Calculated properties

According to r²SCAN, a Zn atom (bonded to 4 O; 2.68 Å from the defect) at an O vacancy (charge +2; the missing O was bonded to 2 Ga and 1 Zn; nearest metals Ga at 1.9 Å, Ga at 2.0 Å, Zn at 2.7 Å, Zn at 2.8 Å and Zn at 3.2 Å) in amorphous phase of InGaZnO4 (3 K/ps quench) (remark: such values missed their lab check; a learned potential made the glass) has a C_Q(⁶⁷Zn) of 29.4 MHz and an EFG asymmetry parameter η of 0.48.